We ran r2SCAN molecular dynamics on one impact of a neutral 25 eV Ne atom on Si(100)-(2×1), with one Br on each dimer atom (incident along the normal, aimed at a point 0.1 Å from the highest Si atom, on a line that passes 0.77 Å from Br 2.1 Å above the top and 0.10 Å from Si at the top, slab at 0 K, depths below the host's highest atom, negative above it) (remark: one trajectory, not a mean) and found that its slab kinetic energy at 112.1 fs is 7.04 eV and its slab kinetic energy at 490.1 fs is 3.86 eV.